Computed values

When the reaction Ru(C6H6)(chd)* → Ru(cyclo[CCHCHCHCHCH])(chd)* + H* on Ru(0001) precovered with 10.1 H per nm² (1.59 nm² cell, chd: 1,3-cyclohexadiene) is calculated with rev-vdW-DF2 (remark: the search may have missed a lower arrangement of the layer), the length of the breaking C-H bond in the transition state is 1.56 Å, the ν_imag of the transition state (magnitude, slab frozen) is 820 cm⁻¹, the q_Bader(ads) at the TS is -0.10 e and the ZPE correction to E_a,fwd is -0.13 eV.